DFT results

Within r2SCAN+rVV10, a surface Al atom (bonded to 3 O, and to O of the adsorbate; 0.5 Å above the adsorbate-free surface's top heavy atom) beside intact adsorbed CO2 on bare alpha-Al<sub>2</sub>O<sub>3</sub> (0001) (coverage 0.73 per nm²) is found to have a shortest Al–O bond length of 1.70 Å, a d<sub>max</sub>(Al–O) of 1.89 Å and a bond length between surface Al and adsorbate O of 1.87 Å.